Relaxed structures from a DFT study of Mn at the coincidence interface of Rh(111) with O-terminated α-quartz SiO2(0001)

They can include metastable forms and reference structures, such as a clean host or a free molecule. Learned potentials proposed many of the starting structures, and made any amorphous part.

A periodic cell (MnO48Rh92Si20, net moment 3.1 μB), relaxed in r2SCAN with the first 25 atoms held:
161
Lattice="9.4058 2.3273 0 -6.7184 6.982 0 1.2485 0.1723 25.9086" pbc="T T T"
Si 6.759 2.801 22.11
Si -1.368 5.138 22.058
Si 3.538 5.823 22.062
Si 2.086 1.313 22.208
O 3.373 4.377 22.746
O -1.417 3.805 22.944
O 6.399 4.162 22.872
O -1.533 6.417 23.088
O -4.511 6.906 23.083
O 6.554 1.607 23.213
O 1.36 2.375 23.244
O 3.611 6.901 23.314
Rh -2.983 6.443 24.559
Rh 3.714 4.147 24.734
Rh -0.254 1.803 24.829
Rh 5.121 1.808 24.815
Rh 1.062 4.144 24.845
Rh 6.403 4.155 24.824
Rh -0.327 6.392 24.82
Rh 5.032 6.444 24.834
Rh 1.053 8.769 24.837
Rh 3.719 8.832 24.817
Rh 2.431 1.874 24.937
Rh -1.655 4.065 24.865
Rh 2.333 6.461 24.858
Rh 2.533 0.874 1.037
Rh 3.848 3.205 1.032
Rh 6.545 3.217 1.034
Rh -2.897 5.526 1.047
Rh -0.196 5.52 1.026
Rh 5.165 5.531 1.042
Rh 1.179 7.87 1.041
Rh -0.166 0.857 1.101
Rh -1.535 3.205 1.099
Rh 1.183 3.212 1.105
Rh 2.505 5.525 1.107
Rh -1.52 7.842 1.111
Rh 3.872 7.863 1.054
Rh 2.542 2.411 3.24
Rh 7.909 2.408 3.235
Rh 3.881 4.736 3.246
Rh -4.186 4.752 3.231
Rh -0.153 7.059 3.241
Rh -0.149 2.414 3.26
Rh 5.232 2.409 3.264
Rh -1.502 4.734 3.267
Rh 1.194 4.748 3.257
Rh 6.572 4.735 3.253
Rh -5.523 7.065 3.25
Rh -2.825 7.064 3.27
Rh 2.535 7.065 3.279
Rh 1.222 1.641 5.447
Rh 6.591 1.645 5.442
Rh -2.822 3.967 5.439
Rh -0.13 3.97 5.445
Rh 2.563 3.963 5.441
Rh 5.248 3.97 5.437
Rh 7.938 3.97 5.446
Rh -4.158 6.294 5.449
Rh -1.47 6.291 5.448
Rh 1.225 6.299 5.446
Rh 3.905 1.64 5.454
Rh 3.904 6.295 5.45
Rh 2.566 8.627 5.45
Rh -0.104 0.87 7.641
Rh 2.586 0.873 7.637
Rh 1.232 3.205 7.625
Rh 3.918 3.202 7.638
Rh 6.622 3.195 7.638
Rh -2.782 5.522 7.635
Rh -0.091 5.538 7.621
Rh 5.272 5.529 7.618
Rh -1.438 7.851 7.65
Rh 1.246 7.856 7.624
Rh -1.437 3.198 7.653
Rh 2.582 5.527 7.662
Rh 3.922 7.855 7.668
Rh -0.067 2.432 9.841
Rh 2.627 2.421 9.826
Rh 5.306 2.441 9.799
Rh 7.992 2.425 9.84
Rh -1.4 4.733 9.848
Rh 1.302 4.734 9.849
Rh 6.653 4.749 9.79
Rh 3.954 4.754 9.81
Rh -5.427 7.083 9.833
Rh -2.761 7.061 9.804
Rh -0.067 7.069 9.811
Rh 5.312 7.083 9.791
Rh 2.638 7.091 9.878
Rh 3.995 1.628 11.908
Rh 1.315 1.672 11.931
Rh -2.72 3.988 11.922
Rh 5.342 3.969 11.923
Rh 6.67 1.666 11.971
Rh -0.006 4.016 12.012
Rh 8.001 4.019 12
Rh -4.104 6.313 12.041
Rh -1.408 6.281 11.958
Rh 1.314 6.33 11.955
Rh 3.989 6.322 11.988
Rh 2.669 8.689 11.997
Rh 2.696 3.957 12.083
O 5.477 5.817 13.559
O 4.733 1.448 13.813
O 0.597 4.158 13.931
O 3.398 3.739 14.034
O 7.929 4.276 13.998
O 2.782 9.059 14.07
O -3.945 6.063 14.194
Mn 1.367 7.81 14.184
Rh -1.976 6.54 14.424
O -0.013 6.681 14.719
Si 5.643 6.862 14.776
Si 4.086 2.571 14.856
Si 8.817 3.329 14.903
Si 0.8 5.274 15.021
O 2.252 6.016 15.343
O -2.211 4.7 15.42
O 0.531 1.734 15.778
O 3.154 1.67 15.837
O 5.327 3.095 15.768
O 7.847 2.388 15.892
O 4.756 6.356 16.015
O 0.253 4.748 16.446
Si 3.306 5.973 16.599
Si 1.819 1.418 16.688
Si 6.445 2.468 16.737
Si -1.299 4.565 16.814
O -4.965 6.875 17.218
O -0.638 7.949 17.183
O -1.504 3.07 17.315
O 3.23 4.523 17.287
O 2.947 7.093 17.701
O -1.688 5.697 17.903
O 1.806 2.399 17.962
O 6.582 3.343 18.077
Si 3.689 8.364 18.385
Si 2.52 3.727 18.519
Si -1.068 7.096 18.491
Si 7.197 4.73 18.604
O 6.052 5.749 19.046
O 9.245 2.246 19.087
O 1.386 4.614 19.213
O -2.22 7.879 19.301
O 0.227 6.898 19.437
O 4.767 7.945 19.495
O 3.646 3.358 19.603
O 8.273 4.533 19.787
Si 5.694 6.831 20.188
Si 9.101 3.252 20.346
Si 1.046 5.776 20.273
Si 4.367 2.127 20.357
O 5.833 2.598 20.804
O -2.422 5.223 20.832
O 1.17 1.277 20.873
O 2.396 6.297 20.989
O 4.939 6.005 21.314
O 0.109 5.206 21.429
O 8.286 2.633 21.583
O 3.56 1.667 21.67

A periodic cell (MnO48Rh91Si20, net moment 3.1 μB), relaxed in r2SCAN with the first 25 atoms held:
160
Lattice="9.4058 2.3273 0 -6.7184 6.982 0 1.2485 0.1723 25.9086" pbc="T T T"
Si 6.759 2.801 22.11
Si -1.368 5.138 22.058
Si 3.538 5.823 22.062
Si 2.086 1.313 22.208
O 3.373 4.377 22.746
O -1.417 3.805 22.944
O 6.399 4.162 22.872
O -1.533 6.417 23.088
O -4.511 6.906 23.083
O 6.554 1.607 23.213
O 1.36 2.375 23.244
O 3.611 6.901 23.314
Rh -2.983 6.443 24.559
Rh 3.714 4.147 24.734
Rh -0.254 1.803 24.829
Rh 5.121 1.808 24.815
Rh 1.062 4.144 24.845
Rh 6.403 4.155 24.824
Rh -0.327 6.392 24.82
Rh 5.032 6.444 24.834
Rh 1.053 8.769 24.837
Rh 3.719 8.832 24.817
Rh 2.431 1.874 24.937
Rh -1.655 4.065 24.865
Rh 2.333 6.461 24.858
Rh 2.511 0.866 1.043
Rh 3.827 3.197 1.036
Rh 6.522 3.207 1.038
Rh -0.216 5.513 1.03
Rh 5.144 5.523 1.048
Rh 1.156 7.861 1.047
Rh -0.189 0.849 1.104
Rh -1.56 3.196 1.105
Rh 1.158 3.202 1.112
Rh -2.919 5.519 1.054
Rh 2.48 5.514 1.113
Rh -1.544 7.832 1.117
Rh 3.846 7.853 1.061
Rh 7.864 2.39 3.241
Rh -4.235 4.736 3.242
Rh -0.198 2.396 3.266
Rh 2.492 2.397 3.258
Rh 5.183 2.393 3.272
Rh -1.554 4.715 3.277
Rh 1.141 4.731 3.27
Rh 3.833 4.72 3.254
Rh 6.521 4.715 3.267
Rh -2.876 7.049 3.286
Rh -0.202 7.043 3.252
Rh 2.487 7.046 3.29
Rh -5.569 7.05 3.257
Rh 1.15 1.62 5.464
Rh 3.83 1.617 5.471
Rh 6.521 1.622 5.455
Rh -2.892 3.939 5.458
Rh -0.197 3.944 5.456
Rh 2.489 3.942 5.463
Rh 5.173 3.943 5.455
Rh 7.868 3.942 5.458
Rh -4.231 6.274 5.465
Rh -1.539 6.268 5.461
Rh 1.157 6.277 5.462
Rh 3.833 6.271 5.468
Rh 2.495 8.602 5.465
Rh -0.181 5.5 7.63
Rh 5.179 5.497 7.639
Rh 1.16 7.823 7.649
Rh -0.199 0.839 7.66
Rh 2.478 0.842 7.67
Rh -1.527 3.159 7.658
Rh 1.144 3.171 7.677
Rh 3.827 3.17 7.661
Rh 6.528 3.162 7.662
Rh -2.878 5.484 7.652
Rh 2.488 5.483 7.692
Rh -1.536 7.822 7.653
Rh 3.826 7.815 7.684
Rh 5.167 2.394 9.802
Rh -1.515 4.655 9.832
Rh 6.503 4.686 9.844
Rh -2.89 7.035 9.786
Rh -0.179 7.042 9.781
Rh 5.185 7.036 9.814
Rh -0.195 2.366 9.867
Rh 2.472 2.374 9.92
Rh 7.863 2.376 9.88
Rh 1.174 4.707 9.896
Rh 3.803 4.708 9.859
Rh -5.564 7.023 9.852
Rh 2.498 7.034 9.943
Rh 3.855 1.567 11.933
Rh -2.847 3.944 11.939
Rh -1.536 6.234 11.858
Rh 1.152 1.523 12.049
Rh 6.505 1.641 11.974
Rh 5.163 3.931 11.96
Rh -0.169 3.96 12.029
Rh 7.828 3.98 12.026
Rh -4.169 6.271 12.032
Rh 3.882 6.319 12.031
Rh 1.106 6.368 12.043
Rh 2.487 8.595 12.05
Rh 2.475 3.985 12.223
O 3.923 3.725 13.744
O 5.493 6.008 13.661
O 4.958 1.362 13.848
O 9.828 2.515 13.752
O 1.125 4.089 13.813
O 7.895 4.319 13.995
O -3.594 6.225 14.241
O 0.189 6.521 14.215
Mn -1.698 6.53 14.288
Si 4.342 2.574 14.794
Si 8.907 3.371 14.804
Si -3.591 4.699 14.854
Si 1.115 5.344 14.858
O 2.562 5.956 15.251
O -1.989 4.848 15.401
O 0.576 1.861 15.699
O 3.197 1.881 15.69
O 5.518 3.128 15.738
O 8.069 2.43 15.848
O 4.968 6.562 16.13
O 0.445 4.875 16.266
Si 1.881 1.591 16.588
Si 3.474 6.103 16.583
Si 6.687 2.518 16.673
Si -1.058 4.669 16.784
O -0.461 8.011 17.141
O -4.868 7.067 17.193
O -1.296 3.201 17.336
O 3.454 4.703 17.381
O 2.985 7.272 17.577
O 1.899 2.601 17.837
O -1.472 5.784 17.875
O 6.76 3.434 17.998
Si 3.754 8.501 18.306
Si 2.611 3.877 18.498
Si -0.952 7.216 18.466
Si 7.321 4.829 18.564
O 9.298 2.335 19.046
O 6.141 5.812 19.001
O 1.437 4.768 19.136
O -2.169 7.98 19.205
O 4.807 7.987 19.409
O 0.271 7.039 19.505
O 3.617 3.413 19.661
O -1.081 2.279 19.808
Si 5.695 6.862 20.143
Si 4.363 2.156 20.341
Si 9.11 3.29 20.335
Si 1.048 5.843 20.272
O 5.824 2.619 20.81
O 1.176 1.287 20.88
O -2.462 5.252 20.867
O 2.363 6.332 21.054
O 4.894 6.012 21.23
O 0.081 5.189 21.363
O 3.562 1.635 21.64
O 8.279 2.647 21.553

A slab (MnO48Rh91Si20, net moment 0.2 μB), relaxed in r2SCAN with the first 25 atoms held:
160
Lattice="9.4058 2.3273 0 -6.7184 6.982 0 0 0 39.36" pbc="T T F"
Si 6.759 2.801 15.211
Si -1.368 5.138 15.159
Si 3.538 5.823 15.162
Si 2.086 1.313 15.308
O 3.373 4.377 15.846
O -1.417 3.805 16.044
O 6.399 4.162 15.973
O -1.533 6.417 16.189
O -4.511 6.906 16.183
O 1.36 2.375 16.344
O -0.164 8.589 16.314
O 3.611 6.901 16.414
Rh -2.983 6.443 17.659
Rh 3.714 4.147 17.835
Rh -0.254 1.803 17.93
Rh 5.121 1.808 17.916
Rh 1.062 4.144 17.946
Rh 6.403 4.155 17.924
Rh -0.327 6.392 17.92
Rh 5.032 6.444 17.935
Rh -5.687 6.505 17.917
Rh 1.053 8.769 17.938
Rh 2.431 1.874 18.037
Rh -1.655 4.065 17.965
Rh 2.333 6.461 17.959
O -1.005 1.522 6.525
O 3.759 2.566 6.522
O -4.152 4.911 6.543
O 0.379 6.114 6.5
O 3.198 3.738 7.469
O -4.704 6.055 7.528
O -0.066 7.274 7.526
O -1.516 2.644 7.559
Si 0.858 6.039 8.043
Si -0.589 1.414 8.086
Si 4.126 2.559 8.099
Si -3.804 4.836 8.121
O 2.368 6.278 8.49
O 0.897 1.688 8.587
O 5.585 2.908 8.635
O -2.351 5.138 8.695
O 3.457 1.509 9.123
O 8.157 2.642 9.066
O 0.229 5.004 9.104
O 4.897 6.108 9.115
Si 1.971 1.364 9.743
Si 6.692 2.546 9.748
Si 3.394 5.961 9.691
Si -1.22 4.816 9.791
O 3.218 4.48 10.315
O -4.935 6.852 10.321
O -0.267 8.048 10.335
O -1.295 3.299 10.351
O 3.125 7.011 10.893
O 1.787 2.402 10.976
O 6.607 3.581 10.985
O -1.406 5.824 11.042
Si -5.678 6.043 11.512
Si -2.097 2.581 11.568
Si 2.479 3.738 11.56
Si -0.883 7.245 11.598
O -3.243 3.577 12.082
O 1.359 4.686 12.22
O 2.532 9.228 12.166
O -2.122 8.01 12.3
O 3.556 3.383 12.708
O -4.618 5.714 12.673
O 0.301 7.035 12.678
O -1.087 2.246 12.791
Si -3.703 4.544 13.283
Si -0.313 0.958 13.398
Si 4.353 2.176 13.425
Si 1.047 5.783 13.368
O 5.796 2.666 13.923
O 1.147 1.296 13.987
O -2.453 5.268 13.987
O 2.384 6.271 14.119
O 4.922 5.984 14.359
O 0.096 5.159 14.495
O 8.267 2.674 14.641
O 3.553 1.639 14.726
Rh 5.073 3.374 20.046
Rh 7.768 3.384 20.048
Rh 1.028 5.692 20.044
Rh 1.054 1.028 20.12
Rh 3.755 1.041 20.055
Rh -3.017 3.375 20.059
Rh -0.315 3.374 20.118
Rh 2.402 3.379 20.123
Rh -4.317 5.702 20.072
Rh -1.674 5.696 20.061
Rh 3.725 5.691 20.124
Rh -0.297 8.009 20.129
Rh 2.401 8.039 20.06
Rh -1.643 2.573 22.279
Rh 1.043 2.579 22.292
Rh 3.734 2.574 22.262
Rh 6.422 2.577 22.286
Rh 9.102 2.572 22.26
Rh -2.991 4.917 22.255
Rh -0.312 4.901 22.291
Rh 2.384 4.911 22.285
Rh 5.074 4.902 22.269
Rh -4.331 7.23 22.271
Rh -1.633 7.232 22.296
Rh 1.039 7.226 22.277
Rh 3.729 7.229 22.3
Rh -0.302 1.802 24.479
Rh 2.392 1.8 24.479
Rh 5.072 1.801 24.481
Rh -1.654 4.131 24.474
Rh 1.04 4.132 24.481
Rh 3.731 4.124 24.469
Rh 6.414 4.132 24.471
Rh -5.676 6.456 24.477
Rh -2.991 6.455 24.473
Rh -0.303 6.455 24.486
Rh 2.387 6.459 24.479
Rh 5.072 6.455 24.477
Rh 1.039 8.786 24.477
Rh 1.036 1.035 26.673
Rh 3.727 1.027 26.68
Rh -2.988 3.352 26.669
Rh -0.303 3.351 26.685
Rh 2.377 3.363 26.674
Rh 5.068 3.355 26.677
Rh 7.761 3.356 26.676
Rh -4.335 5.682 26.684
Rh -1.641 5.682 26.684
Rh 1.04 5.689 26.68
Rh 3.729 5.683 26.69
Rh -0.301 8.015 26.697
Rh 2.391 8.017 26.674
Rh -1.649 2.587 28.873
Rh 1.047 2.579 28.873
Rh 3.725 2.576 28.855
Rh 6.415 2.582 28.864
Rh 9.098 2.581 28.868
Rh -2.986 4.907 28.855
Rh -0.306 4.909 28.862
Rh 2.384 4.909 28.861
Rh 5.074 4.906 28.862
Rh -4.332 7.238 28.857
Rh -1.648 7.236 28.878
Rh 1.04 7.24 28.859
Rh 3.729 7.237 28.866
Rh -0.303 1.805 31.019
Rh 2.379 1.802 31.026
Rh 5.066 1.864 31.037
Rh -1.646 4.135 31.029
Rh 1.041 4.13 31.019
Rh 3.721 4.134 31.016
Rh 6.417 4.136 31.021
Rh -3.04 6.429 31.035
Rh -0.251 6.433 31.037
Rh -5.685 6.46 31.018
Rh 2.387 6.464 31.016
Rh 5.07 6.455 31.016
Rh 1.037 8.792 31.028
Mn -1.645 7.234 32.952

A slab (MnO48Rh91Si20, net moment 4.3 μB), relaxed in r2SCAN with the first 25 atoms held:
160
Lattice="9.4058 2.3273 0 -6.7184 6.982 0 0 0 39.36" pbc="T T F"
Si 6.759 2.801 15.211
Si -1.368 5.138 15.159
Si 3.538 5.823 15.162
Si 2.086 1.313 15.308
O 3.373 4.377 15.846
O -1.417 3.805 16.044
O 6.399 4.162 15.973
O -1.533 6.417 16.189
O -4.511 6.906 16.183
O 1.36 2.375 16.344
O -0.164 8.589 16.314
O 3.611 6.901 16.414
Rh -2.983 6.443 17.659
Rh 3.714 4.147 17.835
Rh -0.254 1.803 17.93
Rh 5.121 1.808 17.916
Rh 1.062 4.144 17.946
Rh 6.403 4.155 17.924
Rh -0.327 6.392 17.92
Rh 5.032 6.444 17.935
Rh -5.687 6.505 17.917
Rh 1.053 8.769 17.938
Rh 2.431 1.874 18.037
Rh -1.655 4.065 17.965
Rh 2.333 6.461 17.959
O -1.008 1.523 6.524
O 3.759 2.566 6.521
O -4.146 4.895 6.54
O 0.38 6.108 6.5
O 3.199 3.738 7.467
O -4.7 6.044 7.518
O -0.065 7.269 7.524
O -1.518 2.644 7.56
Si 0.859 6.035 8.043
Si -0.591 1.414 8.085
Si 4.126 2.559 8.098
Si -3.801 4.829 8.119
O 2.368 6.277 8.491
O 0.896 1.686 8.585
O 5.584 2.907 8.634
O -2.351 5.136 8.697
O 3.456 1.51 9.122
O 8.156 2.641 9.065
O 0.23 5.002 9.106
O 4.898 6.104 9.116
Si 1.97 1.363 9.742
Si 6.691 2.544 9.747
Si 3.395 5.96 9.691
Si -1.219 4.814 9.792
O 3.217 4.478 10.315
O -4.935 6.851 10.319
O -0.268 8.047 10.334
O -1.294 3.297 10.352
O 3.126 7.01 10.893
O 1.786 2.401 10.975
O 6.607 3.579 10.985
O -1.405 5.822 11.043
Si -5.677 6.042 11.511
Si -2.098 2.58 11.568
Si 2.478 3.737 11.56
Si -0.883 7.244 11.598
O -3.244 3.576 12.082
O 1.358 4.685 12.22
O 2.533 9.227 12.166
O -2.122 8.009 12.3
O 3.554 3.381 12.708
O -4.617 5.714 12.672
O 0.302 7.035 12.678
O -1.087 2.245 12.791
Si -3.703 4.544 13.283
Si -0.312 0.957 13.398
Si 4.353 2.175 13.425
Si 1.047 5.783 13.367
O 5.796 2.666 13.923
O 1.147 1.295 13.987
O -2.452 5.267 13.986
O 2.384 6.27 14.119
O 4.921 5.984 14.359
O 0.096 5.159 14.495
O 8.266 2.673 14.641
O 3.553 1.639 14.726
Rh 5.075 3.372 20.045
Rh 7.77 3.383 20.047
Rh 1.03 5.692 20.042
Rh 1.056 1.027 20.119
Rh 3.757 1.039 20.053
Rh -3.014 3.373 20.057
Rh -0.314 3.374 20.118
Rh 2.403 3.379 20.122
Rh -4.313 5.701 20.072
Rh -1.671 5.695 20.064
Rh 3.727 5.69 20.123
Rh -0.296 8.008 20.129
Rh 2.403 8.038 20.058
Rh -1.64 2.573 22.276
Rh 1.047 2.577 22.289
Rh 3.738 2.573 22.259
Rh 6.425 2.577 22.284
Rh 9.105 2.571 22.256
Rh -2.988 4.917 22.257
Rh -0.309 4.898 22.294
Rh 2.388 4.909 22.282
Rh 5.078 4.901 22.266
Rh -4.326 7.229 22.268
Rh -1.627 7.231 22.297
Rh 1.043 7.224 22.274
Rh 3.731 7.228 22.295
Rh -0.296 1.8 24.47
Rh 2.397 1.8 24.476
Rh 5.078 1.8 24.479
Rh -1.653 4.128 24.476
Rh 1.045 4.13 24.475
Rh 3.736 4.122 24.471
Rh 6.418 4.128 24.465
Rh -5.671 6.455 24.47
Rh -2.984 6.46 24.477
Rh -0.295 6.453 24.489
Rh 2.393 6.458 24.474
Rh 5.076 6.455 24.472
Rh 1.045 8.786 24.474
Rh 1.044 1.031 26.669
Rh 3.732 1.018 26.667
Rh -0.289 3.35 26.682
Rh -2.976 3.355 26.652
Rh 2.386 3.362 26.673
Rh 5.074 3.356 26.677
Rh 7.767 3.359 26.672
Rh -4.333 5.675 26.68
Rh -1.635 5.678 26.688
Rh 1.041 5.69 26.665
Rh 3.735 5.678 26.689
Rh -0.294 8.019 26.698
Rh 2.396 8.012 26.669
Rh -2.983 4.909 28.849
Rh -1.644 2.591 28.853
Rh 1.065 2.58 28.861
Rh 3.733 2.589 28.878
Rh 6.409 2.586 28.869
Rh 9.103 2.578 28.852
Rh -0.298 4.91 28.86
Rh 2.403 4.901 28.868
Rh 5.067 4.896 28.871
Rh -4.316 7.233 28.852
Rh -1.64 7.235 28.862
Rh 1.042 7.23 28.855
Rh 3.734 7.224 28.858
Rh -0.294 1.805 31.011
Rh 2.362 1.801 31.01
Rh 5.079 1.879 31.028
Rh -1.658 4.124 31.02
Rh 1.032 4.115 31.009
Rh 6.438 4.124 31.01
Rh -3.051 6.426 31.038
Rh -0.204 6.408 31.048
Rh -5.677 6.451 31.013
Rh 2.406 6.481 31.008
Rh 5.079 6.463 31.006
Rh 1.051 8.793 31.021
Mn 3.72 4.139 31.169
Rh -1.634 7.23 32.874

A slab (MnO48Rh92Si20, net moment 2.8 μB), relaxed in r2SCAN with the first 25 atoms held:
161
Lattice="9.4058 2.3273 0 -6.7184 6.982 0 0 0 39.36" pbc="T T F"
Si 6.759 2.801 15.211
Si -1.368 5.138 15.159
Si 3.538 5.823 15.162
Si 2.086 1.313 15.308
O 3.373 4.377 15.846
O -1.417 3.805 16.044
O 6.399 4.162 15.973
O -1.533 6.417 16.189
O -4.511 6.906 16.183
O 1.36 2.375 16.344
O -0.164 8.589 16.314
O 3.611 6.901 16.414
Rh -2.983 6.443 17.659
Rh 3.714 4.147 17.835
Rh -0.254 1.803 17.93
Rh 5.121 1.808 17.916
Rh 1.062 4.144 17.946
Rh 6.403 4.155 17.924
Rh -0.327 6.392 17.92
Rh 5.032 6.444 17.935
Rh -5.687 6.505 17.917
Rh 1.053 8.769 17.938
Rh 2.431 1.874 18.037
Rh -1.655 4.065 17.965
Rh 2.333 6.461 17.959
O -1.006 1.522 6.525
O 3.76 2.567 6.522
O -4.149 4.896 6.54
O 0.38 6.108 6.5
O 3.198 3.739 7.469
O -4.702 6.045 7.519
O -0.065 7.27 7.524
O -1.517 2.644 7.559
Si 0.858 6.036 8.043
Si -0.591 1.414 8.086
Si 4.126 2.56 8.099
Si -3.802 4.829 8.119
O 2.368 6.277 8.491
O 0.896 1.687 8.586
O 5.584 2.907 8.636
O -2.351 5.136 8.695
O 3.456 1.51 9.122
O 8.156 2.642 9.066
O 0.23 5.002 9.106
O 4.897 6.104 9.116
Si 1.97 1.363 9.743
Si 6.691 2.545 9.748
Si 3.394 5.96 9.691
Si -1.22 4.814 9.791
O 3.217 4.478 10.315
O -4.935 6.85 10.319
O -0.268 8.047 10.334
O -1.295 3.298 10.351
O 3.126 7.009 10.893
O 1.786 2.4 10.976
O 6.607 3.579 10.986
O -1.407 5.822 11.042
Si -5.677 6.042 11.511
Si -2.098 2.58 11.568
Si 2.478 3.737 11.56
Si -0.884 7.244 11.598
O -3.243 3.576 12.082
O 1.358 4.684 12.221
O 2.532 9.227 12.166
O -2.123 8.009 12.3
O 3.555 3.381 12.708
O -4.617 5.714 12.672
O 0.301 7.034 12.678
O -1.087 2.245 12.791
Si -3.703 4.544 13.283
Si -0.312 0.957 13.398
Si 4.353 2.175 13.425
Si 1.047 5.782 13.368
O 5.796 2.666 13.923
O 1.147 1.295 13.987
O -2.452 5.268 13.986
O 2.384 6.27 14.119
O 4.922 5.985 14.36
O 0.097 5.159 14.496
O 8.267 2.674 14.641
O 3.553 1.639 14.726
Rh 5.073 3.373 20.044
Rh 7.77 3.383 20.047
Rh 1.03 5.691 20.043
Rh 1.057 1.027 20.119
Rh 3.757 1.04 20.055
Rh -3.014 3.374 20.057
Rh -0.313 3.374 20.116
Rh 2.403 3.379 20.122
Rh -4.313 5.702 20.07
Rh -1.672 5.695 20.061
Rh 3.727 5.69 20.123
Rh -0.296 8.009 20.129
Rh 2.404 8.039 20.059
Rh -1.639 2.572 22.275
Rh 1.046 2.579 22.289
Rh 3.738 2.573 22.26
Rh 6.426 2.575 22.286
Rh 9.105 2.571 22.257
Rh -2.988 4.916 22.254
Rh -0.308 4.9 22.291
Rh 2.388 4.91 22.283
Rh 5.079 4.901 22.266
Rh -4.329 7.228 22.27
Rh -1.629 7.232 22.294
Rh 1.042 7.225 22.276
Rh 3.731 7.227 22.297
Rh -0.298 1.802 24.468
Rh 2.396 1.798 24.477
Rh 5.076 1.8 24.482
Rh -1.651 4.129 24.472
Rh 1.044 4.129 24.477
Rh 3.735 4.123 24.466
Rh 6.417 4.13 24.467
Rh -5.667 6.454 24.472
Rh -2.984 6.453 24.471
Rh -0.3 6.452 24.486
Rh 2.392 6.456 24.477
Rh 5.078 6.454 24.475
Rh 1.046 8.784 24.479
Rh 1.035 1.035 26.663
Rh 3.73 1.025 26.676
Rh -0.297 3.349 26.682
Rh 5.076 3.348 26.673
Rh 7.763 3.35 26.673
Rh -2.983 3.35 26.668
Rh 2.385 3.361 26.672
Rh -4.333 5.68 26.683
Rh -1.634 5.679 26.684
Rh 1.054 5.689 26.673
Rh 3.737 5.681 26.686
Rh -0.288 8.014 26.693
Rh 2.394 8.017 26.665
Rh -1.638 7.234 28.84
Rh -1.649 2.582 28.856
Rh 1.05 2.578 28.856
Rh 3.734 2.576 28.855
Rh 6.414 2.581 28.887
Rh 9.107 2.575 28.86
Rh -2.985 4.907 28.869
Rh -0.302 4.912 28.863
Rh 2.392 4.907 28.855
Rh 5.085 4.905 28.854
Rh -4.328 7.232 28.853
Rh 1.043 7.23 28.873
Rh 3.737 7.235 28.862
Rh -0.299 1.797 31.011
Rh 2.372 1.814 31.01
Rh 5.069 1.837 31.05
Rh -1.6 4.097 31.036
Rh 1.052 4.124 31.01
Rh 3.738 4.126 31.012
Rh 6.424 4.131 31.029
Rh 5.042 6.431 31.049
Rh -5.679 6.456 31.018
Rh -3.018 6.5 31.005
Rh 2.396 6.457 31.017
Rh 1.048 8.788 31.026
Rh -0.239 6.424 31.054
Mn -2.929 4.97 33.008
Rh -1.547 7.137 32.998
